When a V_Si× center (site 5 of 6) in Si₂CGe in Pmm2 (48-atom cell) is calculated with r2SCAN, the maximum host-atom displacement is 1.925 Å.
We ran PBEsol on a slab cut parallel to the (001) plane of hafnium monosilicide (HfSi) (about 8 Å thick) and found that its lattice constant a is 3.765 Å, its lattice parameter b is 6.841 Å, its mean NN distance is 2.535 Å and its out-of-plane distance between the outermost atoms is 6.760 Å.
When Ca2Pt2Sn in Immm is calculated with r2SCAN, the theoretical band gap is 0.00 eV.
We ran HSE06 on a Cr_Ta center in Ta₂GaC MAX phase in P6₃/mmc (1 in 16) and found that its electronic DOS in a window of about ±0.4 eV centered on the Fermi energy is 0.289 states/eV per atom.